Compound & Symmetry & Case & Theory & Density of states within about 0.2 eV of the Fermi energy [states/eV per atom] \\
\hline
PtTiSi2 & Pmn21 & (100) slab, 6.1-Å-thick slab & optB88-vdW & 0.635 \\